First-principles data

PBEsol run on eta-AuSn4 [Ccce], (010) surface, 5.9 Å film finished: surface formation energy = 0.4 J/m2
r2SCAN run on Zr₄NbCN₄ [Cm, monoclinic], neutral Zr-site vacancy (V_Zr) (site 1 of 4), simulation box of 30 atoms finished: avg. 1NN radial relaxation around the defect (+ outward, − inward) = 0.123 angstrom, maximum change in position of a host atom = 0.134 angstrom
DSH run on rock-salt PbSe [Fm3̄m, cubic], Zn incorporated on the Pb sublattice (Zn_Pb), site fraction 1/16 finished: calculated maximum gap around the Fermi energy = 0.646 eV, calculated HOMO-LUMO energy gap ΔE_HL = 0.646 eV [lab value: undoped PbSe (NaCl type, Fm-3m): band gap = 0.26 eV (at L)]
HSE06 run on NiPo [P6₃/mmc, hexagonal] finished: D(E) averaged from about 0.2 eV below to about 0.2 eV above E_F = 0.431 states/eV per atom, average Fermi velocity = 7.218 10⁵ m/s